Q: What does r²SCAN give for the (100) face of monoclinic HfTa$_{5}$C$_{4}$ (C2/m, No. 12) (top layer Ta$_{2}$C, then HfTaC$_{2}$)?
A: The outward shift δz of outer Ta atoms with respect to mid-slab is -0.10 Å and the outward shift δz of outer C atoms with respect to mid-slab is 0.11 Å.

Task: estimate the r²SCAN result for the (101) face of tetragonal LaAgTiO$_{4}$ (P4/nmm, No. 129) (top layer O, then La).
Answer: filled surface-state level above E$_{v}$ 0.23 eV, onset of empty surface states below the bulk CB edge 0.14 eV and isotropic part of the surface stress tensor (positive for tension) 0.6 N/m

Task: estimate the r2SCAN with HSE06 band edges result for substitutional S on the F site in triclinic La$_{3}$Mo$_{4}$O$_{16}$F (P$\bar{1}$, No. 2) (remark: further charges may be stable).
Answer: transition level (3+/1+) above E$_{v}$ 2.63 eV, transition level (3+/1+) below E$_{c}$ 2.46 eV, transition level (1+/1-) above E$_{v}$ 3.10 eV and transition level (1+/1-) below E$_{c}$ 1.99 eV

Q: What does r²SCAN give for a neutral Se vacancy in wurtzite ZnSe (P63mc) (Se-rich)?
A: The unrelaxed formation energy E$_{f}$ is 4.60 eV and the change in total magnetization is 0.0 Bohr magnetons.